Calculated properties

| crystal | system | functional | remark | result |
|---|---|---|---|---|
| H-terminated Si$_{0.5}$Ge$_{0.5}$(100)-(2×1) (one H per dimer atom) | surface Si atom (bonded to 3 Ge, and to B of the adsorbate; level with the adsorbate-free surface's top heavy atom) beside the adsorbed product of the step Si-H* + BCl3 → Si-BCl2* + HCl, θ = 0.82 nm⁻² | r2SCAN ΔSCF on r2SCAN+rVV10 geometries | its lab check passed, but had no case like this; one random arrangement of the alloy; the product may have lower forms | core-level Si 2p3/2 binding energy (from the vacuum level of the adsorbate-free surface, calibrated to one measured line) 103.93 eV; core-level Si 2p3/2 binding-energy shift (relative to the substrate's own line) -0.03 eV; initial-state part of the Si 2p3/2 shift (relative to the substrate's own line) -0.16 eV; final-state (screening) part of the Si 2p3/2 shift (relative to the substrate's own line) 0.13 eV |
| CoSi$_{2}$(111) (bare, Si-Co-Si termination) | surface Si atom (bonded to 3 Co and 2 Si, and to Cl and W of the adsorbate; level with the adsorbate-free surface's top heavy atom; one of 2 alike) beside intact adsorbed WCl5, θ = 0.91 nm⁻² | RPBE ΔSCF on r2SCAN+rVV10 geometries | its lab check passed, but had no case like this; may be in another magnetic state; at best metastable, as a reacted form is lower | core-level Si 2p3/2 binding energy (from the Fermi level, calibrated to one measured line) 99.47 eV; core-level Si 2p3/2 binding-energy shift (relative to the substrate's own line) -0.03 eV |